| compound | space group | case | method | remark | surface energy [J/m2] |
|---|---|---|---|---|---|
| Nb1 Rb1 Te2 | P63/mmc | (10-12)-oriented surface | r²SCAN+rVV10 | - | 0.5 |
| Au2 Cu1 Ta1 Te4 | P-42m | (111)-oriented surface | r²SCAN+rVV10 | - | 0.6 |
| Os1 Pt3 Si2 | P-4m2 | (201)-oriented surface | r2SCAN meta-GGA | - | 2.0 |
| Cl1 La1 Li1 O5 Ti1 Y1 | P4/nmm | (001)-oriented surface | r²SCAN+rVV10 | - | 0.2 |
| Ge1 La1 Ru1 | Pnma | (101)-oriented surface | r2SCAN meta-GGA | - | 0.8 |
| Zr2O3I2 | C2/m | (001) surface | r2SCAN meta-GGA | - | 0.0 |
| LiNbO3-type magnesium metastannate | - | (0001)-oriented surface | r2SCAN meta-GGA | may be polar | 1.8 |
| Co2 N2 Zn1 | P-3m1 | (01-11)-oriented surface, spin-restricted | r2SCAN meta-GGA | - | 0.9 |